First-principles data

According to r²SCAN, BaTiO3 (P4mm) (tetragonal perovskite structure, in shear on (010) along [100], other stresses relaxed) (remark: in r2SCAN the structure is unstable, or nearly so, even before it's strained) has a d(Ba–O) of the most stretched bond at shear strain γ = 0% of 2.813 Å, a d(Ba–O) of the most stretched bond at shear strain γ = 1.4% of 2.833 Å, a d(Ba–O) of the most stretched bond at shear strain γ = 3.5% of 2.863 Å, a d(Ba–O) of the most stretched bond at shear strain γ = 7% of 2.915 Å, a d(Ba–O) of the most stretched bond at shear strain γ = 10.5% of 2.969 Å and a d(Ba–O) of the most stretched bond at shear strain γ = 14% of 3.025 Å.